{"formula": "C₉H₁₂N₄S₂", "sg": "Fdd2", "xc": "r²SCAN+rVV10 shifted to the HSE06 gap", "refractive index along the a axis at 589 nm": 2.09, "b-axis refractive index at 589 nm": 1.81, "refractive index n in the crystallographic c direction at λ = 589 nm": 1.75}
{"formula": "Cs₃CaGe₂Cl₉", "sg": "P3̄m1", "xc": "r²SCAN", "r2SCAN-calculated gap in the absence of spin-orbit effects [eV]": 2.81}
{"formula": "Hf₄Fe₃Ru", "sg": "P4/mmm", "xc": "r²SCAN", "DOS at EF with SOC [per eV per atom]": 0.26, "binding energy per atom relative to free atoms (SOC included) [eV/atom]": 5.82}
{"formula": "C9H21CuIN3", "sg": "P-1", "xc": "r²SCAN+rVV10 shifted to the HSE06 gap", "RI (long-wavelength limit)": 1.69, "ε_inf": 2.86, "refractive index at 589 nm": 1.72, "long-wavelength birefringence": 0.081, "birefringence at a wavelength of 589 nm": 0.089, "Abbe number": 34}
{"formula": "Sc₄MgPt₅", "sg": "P4/mmm", "xc": "r²SCAN", "L* (CIELAB colour)": 82, "color coordinate a*": -2, "CIE b*": 27, "chroma in the CIE L*a*b* colour space": 27}
{"formula": "MoO₂F₂ (molybdenum difluoride dioxide)", "sg": "Pmc2₁", "xc": "r²SCAN+rVV10", "mean Bader charge on molybdenum atoms [e]": 2.96, "mean Bader charge on oxygen atoms [e]": -0.91, "mean Bader charge on fluorine atoms [e]": -0.57}
{"formula": "Ca₃Y₂NpN₆", "sg": "C2/m", "xc": "r²SCAN", "density-of-states mass of conduction electrons [m_0]": 8.4, "300 K effective density of conduction-band states NC [per cm³]": 6.1e+20, "energy difference from the first conduction band to the next with the same spin [eV]": 0.01, "density-of-states mass md* for holes [m_0]": 22, "effective density of states at the valence band edge at 300 K [per cm³]": 2.6e+21, "ΔE to next VB (same spin) [eV]": 0.29}
{"formula": "Mg₂InCr₃S₈", "sg": "R3̄m", "xc": "r²SCAN", "⟨μ_spin(Cr)⟩ including induced moments [μ_B]": 3}
{"formula": "Sr₂Ca(PO₄)₂", "sg": "R3̄m", "xc": "r²SCAN", "density-of-states mass of conduction electrons [m_0]": 0.54, "300 K effective density of conduction-band states NC [per cm³]": 9.9e+18, "spacing of the two lowest CBs [eV]": 0.62, "mh [m_0]": 3.1, "density-of-states mass md* for holes [m_0]": 5.8, "effective density of states at the valence band edge at 300 K [per cm³]": 3.5e+20}
{"formula": "C₁₀H₁₃ClO₂", "sg": "P2₁", "xc": "HSE06", "calculated band gap Eg [eV]": 4.69}
{"formula": "V₅Al₃", "sg": "I4/mmm", "xc": "r²SCAN", "abs. cross section per particle volume (small sphere in water, 400–700 nm) [μm²/μm³]": 12, "abs. cross section per particle volume (small sphere in water, 700–1350 nm) [μm²/μm³]": 4.5}
{"formula": "RaPb₂BrF₅", "sg": "P4/nmm", "xc": "HSE06", "calculated band gap Eg [eV]": 4.24}